Simulation summary

intermetallic AuCdSn in F4̄3m; the Boltzmann equation for a metal (on r2SCAN's electron-phonon coupling, with PBEsol's spin-orbit correction); mean free path of electrons at 300 K: 14.8 nm; phonon-limited resistivity at 300 K in r2SCAN, with any correction for spin-orbit coupling: 9.45 μΩ cm; resistivity at 300 K of a square wire 8 nm wide in r2SCAN, with any correction for spin-orbit coupling: 24.2 μΩ cm; Drude lifetime of the electrons at 300 K in r2SCAN, with any correction for spin-orbit coupling: 12.0 fs; ratio of the highest to the lowest resistivity by direction in r2SCAN, with any correction for spin-orbit coupling: 1.00; phonon-limited resistivity at 300 K along the best direction in r2SCAN, with any correction for spin-orbit coupling: 9.45 μΩ cm
cobalt digermanide in Cmce; phonons alone in r2SCAN, at 300 K; mean free path of electrons at 300 K: 10.7 nm; phonon-limited resistivity at 300 K: 18.11 μΩ cm; vs measured: CoGe2 (phase not stated): resistivity 35 μΩ cm
intermetallic Dy₂Hg₃Sn₃ in Pmmm; phonons alone in PBEsol, at 300 K; mean free path of electrons at 300 K: 6.5 nm
ZrGeTe in P4/nmm; phonons alone in PBEsol, at 300 K; mean free path of electrons at 300 K: 11.2 nm
Sc₂NiP (scandium nickel phosphide) in Amm2; phonons alone in r2SCAN, at 300 K; mean free path of electrons at 300 K: 4.68 nm; phonon-limited resistivity at 300 K in r2SCAN, with any correction for spin-orbit coupling: 47.69 μΩ cm
Zr₂InC MAX phase in P6₃/mmc; phonons alone in PBEsol, at 300 K; mean free path of electrons at 300 K: 14.8 nm
HfTi2 in P6/mmm; phonons alone in PBEsol, at 300 K; mean free path of electrons at 300 K: 3.5 nm
Ti3WC4 in R-3m; the Boltzmann equation for a metal (on r2SCAN's electron-phonon coupling, with PBEsol's spin-orbit correction); mean free path of electrons at 300 K: 5.7 nm; phonon-limited resistivity at 300 K: 35.86 μΩ cm; resistivity at 300 K of a square wire 8 nm wide in r2SCAN, with any correction for spin-orbit coupling: 55.0 μΩ cm; Drude lifetime of the electrons at 300 K in r2SCAN, with any correction for spin-orbit coupling: 7.3 fs; ratio of the highest to the lowest resistivity by direction in r2SCAN, with any correction for spin-orbit coupling: 1.20; phonon-limited resistivity at 300 K along the best direction in r2SCAN, with any correction for spin-orbit coupling: 31.84 μΩ cm